Computed values

Q: What does LDA (VWN) give for orthorhombic Cl2LiNa (Amm2) (remark: doubtful: it includes the strain energy of another functional's geometry)?
A: The E_mix (ref. LiCl and NaCl, both P63/mmc) is 45.42 meV/atom.